{"compound": "clean rhenium (0001) surface", "system": "reaction W(CO)6 → W(CO)5* + CO* (dissociative adsorption), periodic surface cell, 1.05 nm²", "method": "transition-state theory on RPBE//r2SCAN+rVV10", "remark": "r2SCAN+rVV10 missed its lab check on barriers; a barrierless path may exist; a higher saddle may lie on the way; a lower path may exist; the saddle may be that of another motion", "log10 of the rate constant of crossing the barrier in s⁻¹ (from the adsorbed state, 100 °C)": 8.9, "log10 of the rate constant of crossing the barrier in s⁻¹ (from the adsorbed state, 200 °C)": 9.5, "log10 of the rate constant of crossing the barrier in s⁻¹ (from the adsorbed state, 300 °C)": 10.0, "log10 of the rate constant of crossing the barrier in s⁻¹ (from the adsorbed state, 400 °C)": 10.3}
{"compound": "H-Ge(111) surface with each top Ge atom singly terminated", "system": "etch step (*Ge)2GeF2 + HF(g) + H2O(g) → (*Ge)GeF3 + *GeH + H2O(g) (HF breaking the Ge-Ge back bond, with H2O as the proton's relay; once the site has reacted with 1 HF), supercell cross-section 1.25 nm²", "method": "transition-state theory on HSE06-D3(BJ)//r2SCAN+rVV10 with a ωB97M-V cluster correction", "remark": "r2SCAN+rVV10 missed its lab check on barriers; a lower path may exist", "log10 of the rate constant of crossing the barrier in s⁻¹ (from the adsorbed state, 25 °C)": -24.4, "log10 of the rate constant of crossing the barrier in s⁻¹ (from the adsorbed state, 250 °C)": -9.1, "log10 of the rate constant of crossing the barrier in s⁻¹ (from the adsorbed state, 600 °C)": -0.9}
{"compound": "(101) face of α-cristobalite (SiO2) bearing 4.9 single silanols (≡Si–OH) per square nanometre", "system": "reaction O-Ti(OEt)3* + H2O → O-Ti(OH)(OEt)2* + EtOH (co-reactant's ligand exchange; following O-H* + Ti(OEt)4 → O-Ti(OEt)3* + EtOH; the grafted Ti is bonded to one O of the surface), slab area 1.63 nm² per cell", "method": "transition-state theory on HSE06-D3(BJ)//r2SCAN+rVV10 with a CCSD(T) cluster correction", "remark": "r2SCAN+rVV10 missed its lab check on barriers; the products lie above the transition state", "log10 of the rate constant of crossing the barrier in s⁻¹ (from the adsorbed state, 300 °C)": 9.7, "log10 of the rate constant of crossing the barrier in s⁻¹ (from the adsorbed state, 400 °C)": 10.1}
{"compound": "β-Si3N4(0001) functionalized with 6.0 NH2 and 6.0 NH per square nanometer", "system": "reaction N-Zr(C5H5)(NMe2)2* + N2H4 → N-Zr(C5H5)(NMe2)(NHNH2)* + HNMe2 (co-reactant's ligand exchange; following N-H* + ZrCp(NMe2)3 → N-Zr(C5H5)(NMe2)2* + HNMe2; the grafted Zr is bonded to one NH of the surface), slab area 1.50 nm² per cell", "method": "transition-state theory on rev-vdW-DF2//r2SCAN+rVV10", "remark": "r2SCAN+rVV10 missed its lab check on barriers", "log10 of the rate constant of crossing the barrier in s⁻¹ (from the adsorbed state, 300 °C)": 5.7, "log10 of the rate constant of crossing the barrier in s⁻¹ (from the adsorbed state, 400 °C)": 6.6}